LaRhGe in C2/m, (001) surface, 15.6 Å film | HSE | calculated band gap 0.0 eV
Pt6S7O in R32 | SevenNet-l3i5 (machine-learned potential) (remark: doubtful: the cell and its end members may not have kept one structure) | energy of mixing from Pt3O4 and Pt3S4 in the Pm-3n structure 89.22 meV/atom
Hf3SiO8 in No. 71 | r²SCAN | hole mass (harmonic mean over directions) 1.714 m_e | energy of mixing from HfO2 and SiO2 in the P42/mnm structure 112.4 meV/atom
zinc-blende ZnS in F-43m, Bi substituting for S, 1 in 16 | DFT-LDA (remark: doubtful: it includes the strain energy of another functional's geometry) | substitution energy 4.3 eV
CoRuSc2(110) slab in No. 225, slab thickness = 8.8 Å | HSE12s | density of states within about 0.2 eV of the Fermi level 0.593 states/eV per atom
NiMoAs in No. 189, lead at the arsenic position (Pb_As) (3-fold site), on 1 of 9 sublattice sites | SG4 | density of states within about 0.4 eV of the Fermi level 0.748 states/eV per atom
In2Ga3PAs4 in Cm, neutral As vacancy (next to 2 Ga and 2 In), 30-atom cell, from the pure elements | r2SCAN+D3(BJ)-ATM | formation energy 2.9 eV
Zn7Pt in No. 225, nickel at the platinum position (Ni_Pt), on 1 of 4 sublattice sites | PET-OMat-S (machine-learned potential) | substitution energy 0.7 eV
AlCd2AgSe4(100) slab in No. 121, slab thickness = 9.0 Å | DFT-LDA | ionization potential 5.8 eV
V4N3(100) slab in No. 139, slab thickness = 8.1 Å | r²SCAN | surface energy 1.4 J/m²
BaGeP2 in No. 122 | r²SCAN | formation energy -0.7 eV per atom
Al4Cu2Ir in No. 65, neutral iridium-site vacancy (V_Ir), vs. pure elements, 28 atoms/cell | r2SCAN+SOC (remark: doubtful: it includes the strain energy of another functional's geometry) | formation energy 3.4 eV